DFT results

Task: estimate the DFT-r2SCAN result for interstitial H in a non-crystalline In-Hf-Zn mixed oxide (In:Hf:Zn = 3:1:2 by moles of metal) (structure 5, 145 atoms per cell) (remark: a learned potential made the glass; not checked against measurements).
Answer: E_mean over all O sites − E_min (lowest found), charge state +1 0.82 eV and standard deviation of the energy over all O sites, charge +1 0.32 eV